Computed values

| Formula | Space group | Theory | Result |
|---|---|---|---|
| Au1 S2 Sb1 | C2/c | r2SCAN+rVV10 | shear elastic modulus 8.1 GPa; modulus of elasticity 21.1 GPa; Poisson ratio 0.30; volumetric mass density 6.35 g/cm³; bulk modulus B 16.0 GPa; universal anisotropy index A^U 7.3 |
| Au3 Nb10 Ru1 Ta2 | Pmmm | r2SCAN meta-GGA | Ta 5d projected DOS at the Fermi level (states/eV per Ta atom) 1.14; Nb 4d projected DOS at the Fermi level (states/eV per Nb atom) 1.32; Ru 4d projected DOS at the Fermi level (states/eV per Ru atom) 0.40; Au 5d projected DOS at the Fermi level (states/eV per Au atom) 0.29 |
| Bi1 Se2 Sn1 Y4 | P2/m | r2SCAN+rVV10 | intensity reflection coefficient at 450 nm 38 %; intensity reflection coefficient at 550 nm 37 %; intensity reflection coefficient at 633 nm 35 %; intensity reflection coefficient at 650 nm 34 % |
| Fe1 Rh5 Zn4 | P4/mmm | r2SCAN meta-GGA | calculated bandgap energy 0.00 eV |